Computed values

Al(NH3)2I3 (C2/m) | r2SCAN + SOC | hole-band spin splitting: 0.00 meV | valence-band spin-splitting constant: 0.00 eV Å | conduction-band spin splitting Δc: 0.00 meV | conduction band spin splitting parameter αc: 0.00 eV Å